Calculated properties

Compound	Space group	Theory	Theoretical band gap [eV]
Cu3POSe3	Cm	GW (G₀W₀@r2SCAN)	1.21